DFT results

PBE run on CaMn2SbBi in P3m1 finished: largest spin moment on one atom = 3.456 μB